Simulation summary

Formula, Theory, Remark, Result
a single Ag adatom at a close-packed step of fcc Co(100), transition-state theory on r2SCAN+rVV10 with RPBE's prefactor, this method missed its lab check on barriers, k_edge per path for hopping along the step foot (T = 25 °C) 2.3e+09 s⁻¹; k_edge per path for hopping along the step foot (T = 100 °C) 8.8e+09 s⁻¹; k_edge per path for hopping along the step foot (T = 250 °C) 4e+10 s⁻¹
a single Zr adatom at an A step (with a square microfacet) of Rh(111), transition-state theory on r2SCAN+rVV10 with PBEsol's prefactor, this method missed its lab check on barriers; the slab's magnetism may be an artefact, k_edge per path for hopping along the step foot (T = 25 °C) 1.5e+06 s⁻¹; k_edge per path for hopping along the step foot (T = 100 °C) 2.8e+07 s⁻¹; k_edge per path for hopping along the step foot (T = 250 °C) 7.5e+08 s⁻¹; k_edge per path for hopping along the step foot (T = 400 °C) 4.7e+09 s⁻¹
single Pt adatom at a square-microfacet (A-type) step on the Ag(111) surface, transition-state theory on RPBE with r2SCAN+rVV10's prefactor, "the same calculation in r2SCAN+rVV10 missed its lab check on barriers; the adatom is metastable, as it's lower once it enters or rearranges the surface", k_edge per path for hopping along the step foot (T = 25 °C) 8200 s⁻¹; k_edge per path for hopping along the step foot (T = 100 °C) 420000 s⁻¹; k_edge per path for hopping along the step foot (T = 250 °C) 3.7e+07 s⁻¹; k_edge per path for hopping along the step foot (T = 400 °C) 4.4e+08 s⁻¹
a single Pd adatom at a close-packed step of Ni(100), transition-state theory on r2SCAN+rVV10 with RPBE's prefactor, this method missed its lab check on barriers, k_edge per path for hopping along the step foot (T = 25 °C) 570000 s⁻¹; k_edge per path for hopping along the step foot (T = 100 °C) 1.3e+07 s⁻¹; k_edge per path for hopping along the step foot (T = 250 °C) 4.3e+08 s⁻¹; k_edge per path for hopping along the step foot (T = 400 °C) 3e+09 s⁻¹